Computed values

| crystal | space group | theory | longitudinal sound velocity v_l (polycrystalline) [km/s] | transverse elastic wave velocity in the polycrystal [km/s] | Debye temperature from elastic wave velocities [K] |
|---|---|---|---|---|---|
| ordered AlP0.4As0.2Sb0.4 | Cc | PET-OMAD-S (machine-learned potential) | 5.569 | 3.108 | 357.1 |
| ordered Mg0.25Cd0.75Po | P-43m | PET-MAD-S 1.6+D3(BJ) (machine-learned potential) | 2.738 | 1.236 | 124.5 |
| SrIn | Cmcm | HSE12s | 3.298 | 1.971 | 197.0 |
| Cs2LiCrH6 | P-3m1 | DFT (PBEsol) | 3.007 | 1.719 | 224.4 |